Simulation summary

We ran DFT-r2SCAN on ScPtAl4Ge2 [R-3m] and found that its electronic density of states at the Fermi level N(EF) is 0.21 per eV per atom.
When CaUMo4O16 [P2/c] is calculated with DFT-r2SCAN, the G-modulus is 37.4 GPa, the E-modulus is 97.6 GPa, the Poisson's ratio is 0.30, the D_calc is 4.84 g/cm3, the bulk modulus B is 77.2 GPa and the elastic anisotropy index Aᵁ is 2.1.
When BaPtAl2 [R-3m] is calculated with DFT-r2SCAN, the reflectance at 450 nm is 34 %, the reflectance at 550 nm is 48 %, the reflectance at 633 nm is 52 % and the reflectance at 650 nm is 53 %.
We ran DFT-r2SCAN on LaMnC [P-1] and found that its enthalpy of formation is -0.2 eV/atom.
When PtAl4Ge [P4/mmm] is calculated with DFT-r2SCAN, the avg. Im ε_inter for λ from 800 to 2500 nm is 22.
We ran r2SCAN+U on LaMnO3 [C2/c] and found that its mean Bader basin volume V_Bader of La is 17.6 Å3, its mean Bader basin volume V_Bader of Mn is 7.4 Å3 and its mean Bader basin volume V_Bader of O is 11.8 Å3.
We ran r2SCAN+U on inverse trirutile Cr2WO6 and found that its mean Bader basin volume V_Bader of Cr is 7.7 Å3, its mean Bader basin volume V_Bader of W is 8.5 Å3 and its mean Bader basin volume V_Bader of O is 11.6 Å3.
When Ti6AuGa [Pm-3] is calculated with DFT-r2SCAN, the nearest-neighbour Ti–Ti distance is 2.52 Å, the dNN(Ti–Au) is 2.83 Å and the dNN(Ti–Ga) is 2.84 Å.
When Ba4RhO [Cmcm] is calculated with DFT-r2SCAN, the interband imaginary permittivity ε″ at 0.5 eV is 18, the interband imaginary permittivity ε″ at 0.75 eV is 21, the interband imaginary permittivity ε″ at 1 eV is 19, the interband imaginary permittivity ε″ at 1.25 eV is 11, the interband imaginary permittivity ε″ at 1.5 eV is 9.1 and the interband imaginary permittivity ε″ at 2 eV is 8.9.
When Ti2Rh2Sn [P4/mbm] is calculated with DFT-r2SCAN, the lightness in the CIE L*a*b* color space is 81, the redness (a*) is 0.00, the b* is 2 and the chroma C* is 2.
We ran r2SCAN+U shifted to the HSE06 gap on Ca2CrTaO6 [P21/m] and found that its direct optical absorption onset E_onset at 1 μm⁻¹ is 4.28 eV, its calculated energy difference ΔE (absorption onset minus band gap) is 0.28 eV, its direct optical absorption onset E_onset at 10 μm⁻¹ is 4.51 eV, its absorption coefficient at 589 nm from direct transitions is 0.00 per μm and its η_max of an ideal 0.5 μm thick solar cell (direct transitions only) is 0.0 %.
We ran r2SCAN+rVV10 on K2PdTe2 [Immm] and found that its hole effective mass along the b axis is 0.22 m_0, its mh* (∥ a) is 1.5 m_0 and its mh* (∥ c) is 15 m_0.
We ran DFT-r2SCAN on Ni5Pt2 [C2/c] and found that its magnetization is 0.64 T and its degree of spin polarisation at the Fermi energy is -72 %.
When Sc2PdCuGa4 [Amm2] is calculated with DFT-r2SCAN, the interband imaginary permittivity ε″ at 0.5 eV is 42, the interband imaginary permittivity ε″ at 0.75 eV is 30, the interband imaginary permittivity ε″ at 1 eV is 37, the interband imaginary permittivity ε″ at 1.25 eV is 32, the interband imaginary permittivity ε″ at 1.5 eV is 30 and the interband imaginary permittivity ε″ at 2 eV is 24.
We ran DFT-r2SCAN on NaPd6Si4 [P-6m2] and found that its enthalpy of formation is -0.6 eV/atom.
We ran DFT-r2SCAN on NaMoSbO5 [P21/c] and found that its C44 is 23.8 GPa, its C55 is 15.2 GPa, its C66 is 27.1 GPa, its C15 is 2.8 GPa, its C25 is 8.8 GPa and its C35 is -4.5 GPa.